Simulation summary

BaPt2Li4 (I4/mmm), on the lattice of BaPt2Au4 / HSE / N(E) within ~0.2 eV of E_F: 0.443 states/eV per atom
AuBa2 (P-3m1), under +4.5% shear between [11-20] and [0001] / vdW-DF2 / N(E) within ~0.2 eV of E_F: 0.898 states/eV per atom / average band velocity magnitude at E_F: 4.007 10⁵ m/s / strain energy: 1.580 meV/atom / shear stress: 0.207 GPa
V2CGe (P63/mmc), at 3 GPa / r²SCAN / N(E) within ~0.2 eV of E_F: 0.597 states/eV per atom
Ga3Zn2Sr (P6/mmm) / vdW-DF3-opt1 / N(E) within ~0.2 eV of E_F: 0.345 states/eV per atom
Ni3Co2Ti3 (P-62m) / LDA / N(E) within ~0.2 eV of E_F: 0.880 states/eV per atom
AgRhRu2 (Pmmm) / GGA-PBEsol / N(E) within ~0.2 eV of E_F: 1.241 states/eV per atom / average band velocity magnitude at E_F: 3.348 10⁵ m/s / Hill-averaged shear modulus G_H: 118.8 GPa / VRH-averaged elastic modulus E: 304.2 GPa / Poisson's ratio (Voigt–Reuss–Hill average): 0.280 / v_L (polycrystal): 5.677 km s⁻¹
MoTiSe3Te (P3m1) / rVV10 / N(E) within ~0.2 eV of E_F: 0.444 states/eV per atom / Hill-averaged shear modulus G_H: 21.38 GPa / VRH-averaged elastic modulus E: 55.21 GPa / elastic stiffness coefficient c11: 124.3 GPa / elastic stiffness coefficient c12: 40.12 GPa / elastic stiffness coefficient c13: 15.34 GPa
EuIrCuZn (R3m) / GGA-PBEsol / N(E) within ~0.2 eV of E_F: 2.125 states/eV per atom / average band velocity magnitude at E_F: 0.983 10⁵ m/s / spin polarisation in the vicinity of the Fermi level: 80.65 % / Hill-averaged shear modulus G_H: 34.69 GPa / VRH-averaged elastic modulus E: 89.59 GPa / elastic stiffness coefficient c11: 165.9 GPa
alpha-Sn, -1.2% (001) biaxial strain / TM / N(E) within ~0.2 eV of E_F: 0.036 states/eV per atom / strain energy: 2.758 meV/atom / ⟨σ_∥⟩ (tension positive): -0.904 GPa
Cu2NiSc3 (Cmmm), -3% (001) biaxial strain / r²SCAN / N(E) within ~0.2 eV of E_F: 0.644 states/eV per atom / ⟨σ_∥⟩ (tension positive): -4.737 GPa
RbCu4S3 (P4/mmm), on the lattice of KCu4S3 / r²SCAN (remark: doubtful: the average over energy may be far from the value at the Fermi level itself, and can even change the other way) / N(E) within ~0.2 eV of E_F: 0.491 states/eV per atom
ZnSr2Si (Amm2) / HSEsol / N(E) within ~0.2 eV of E_F: 0.445 states/eV per atom / average band velocity magnitude at E_F: 2.886 10⁵ m/s / Hill-averaged shear modulus G_H: 24.09 GPa / VRH-averaged elastic modulus E: 58.74 GPa / Poisson's ratio (Voigt–Reuss–Hill average): 0.219 / v_L (polycrystal): 4.190 km s⁻¹
GaAl2N2As (P3m1) / r²SCAN / N(E) within ~0.2 eV of E_F: 0.149 states/eV per atom
AlGaCu2Zr2 (P-6m2), keeping the Zr2Pt2GaAl lattice / GGA-PBEsol / N(E) within ~0.2 eV of E_F: 0.708 states/eV per atom / direction-averaged Drude plasma frequency: 4.803 eV / free-carrier plasma energy in the ab plane: 2.650 eV / bare c-axis plasma frequency ω_p,c: 7.428 eV / bulk resistivity × MFP, directional mean: 10.09 10⁻¹⁶ Ω m² / resistivity–mean free path product in the basal plane: 30.52 10⁻¹⁶ Ω m²
ScRhNiZn (F-43m) / BLYP (remark: doubtful: the average over energy may be far from the value at the Fermi level itself, and can even change the other way) / N(E) within ~0.2 eV of E_F: 0.583 states/eV per atom
FeB4 (Immm) / MS-PBEl / N(E) within ~0.2 eV of E_F: 0.183 states/eV per atom